First-principles data

| Formula | System | Method | Remark | Result |
|---|---|---|---|---|
| indium segregated at the Mo(001)∥TiN(001) coincidence interface | solute coverage 1 atom per 0.79 nm², 8:9 coincidence cell, 45° rotation, TiN strained -0.7% and -0.7% | r2SCAN | not checked against measurements; an idealized interface, with no sites tried inside the TiN | surface segregation energy E$_{seg}$^surf relative to substitution in bulk Mo, solute on the Mo fracture surface (negative if bound) -2.72 eV |
| Si at the bcc Mo Σ5 (310)[001] symmetric tilt GB | 1 solute atom per 0.78 nm² | r2SCAN | not checked against measurements | segregation energy to the free surface, referenced to a substitutional solute in bulk Mo, most favourable site on either fracture surface (negative favours segregation) -1.60 eV |